According to r²SCAN, Y2Ni4PdGa3 [P-4m2] has a mean Bader charge (Y) of 1.73 e, a mean Bader charge (Ni) of -0.59 e, a mean Bader charge (Pd) of -0.74 e and a mean Bader charge (Ga) of -0.12 e.
According to r²SCAN+rVV10, Y8P3Te4S [R-3m] has a mean Bader charge (Y) of 1.73 e, a mean Bader charge (P) of -2.14 e, a mean Bader charge (Te) of -1.42 e and a mean Bader charge (S) of -1.71 e.
According to r²SCAN+rVV10, Cs3Sn2Br4Cl3 [Immm] has a mean Bader charge (Cs) of 0.87 e, a mean Bader charge (Sn) of 1.25 e, a mean Bader charge (Br) of -0.72 e and a mean Bader charge (Cl) of -0.75 e.
According to r²SCAN, SrGaSn3 [C2/m] has a mean Bader charge (Sr) of 1.37 e, a mean Bader charge (Ga) of -0.23 e and a mean Bader charge (Sn) of -0.38 e.
According to r²SCAN+U, SrAg2FeF8 [P2/m] has a mean Bader charge (Ag) of 1.06 e, a mean Bader charge (Sr) of 1.74 e, a mean Bader charge (Fe) of 2.14 e and a mean Bader charge (F) of -0.75 e.
At the r²SCAN level, GaAlBi [P-1] shows a mean Bader charge (Ga) of -0.64 e, a mean Bader charge (Al) of 0.84 e and a mean Bader charge (Bi) of -0.20 e.
According to r²SCAN+U, FrNi(CO3)2 [R-3] has a mean Bader charge (Fr) of 0.93 e, a mean Bader charge (Ni) of 1.50 e, a mean Bader charge (C) of 2.39 e and a mean Bader charge (O) of -1.20 e.
According to r²SCAN, Mg2Cu3Ga2 [C2/m] has a mean Bader charge (Mg) of 1.59 e, a mean Bader charge (Cu) of -0.59 e and a mean Bader charge (Ga) of -0.70 e.
According to r²SCAN, Ce3Pt3InSn2 [Amm2] has a mean Bader charge (Ce) of 1.50 e, a mean Bader charge (Pt) of -1.56 e, a mean Bader charge (In) of 0.15 e and a mean Bader charge (Sn) of 0.02 e.
At the r²SCAN+rVV10 level, La2GeAt2 [R-3m] shows a mean Bader charge (La) of 1.61 e, a mean Bader charge (Ge) of -1.92 e and a mean Bader charge (At) of -0.65 e.
At the r²SCAN level, TaNb14Ge [P4/mmm] shows a mean Bader charge (Ta) of -0.10 e, a mean Bader charge (Nb) of 0.09 e and a mean Bader charge (Ge) of -1.17 e.
According to r²SCAN, Ag2Mg2F7 [Fd-3m] has a mean Bader charge (Ag) of 1.09 e, a mean Bader charge (Mg) of 1.79 e and a mean Bader charge (F) of -0.82 e.
At the r²SCAN level, NiRhPdGa [F-43m] shows a mean Bader charge (Ni) of 0.25 e, a mean Bader charge (Rh) of -0.46 e, a mean Bader charge (Pd) of -0.42 e and a mean Bader charge (Ga) of 0.64 e.
According to r²SCAN, Gd3Ag3GeSi2 [P-62m] has a mean Bader charge (Gd) of 1.53 e, a mean Bader charge (Ag) of -0.46 e, a mean Bader charge (Ge) of -0.80 e and a mean Bader charge (Si) of -1.20 e.
According to r²SCAN, Zr3NiRhCuAl3 [P-6] has a mean Bader charge (Zr) of 1.52 e, a mean Bader charge (Ni) of -3.02 e, a mean Bader charge (Rh) of -2.65 e, a mean Bader charge (Cu) of -1.77 e and a mean Bader charge (Al) of 0.96 e.
According to r²SCAN, ZrIrCuSn [F-43m] has a mean Bader charge (Zr) of 1.62 e, a mean Bader charge (Ir) of -1.73 e, a mean Bader charge (Cu) of -0.16 e and a mean Bader charge (Sn) of 0.27 e.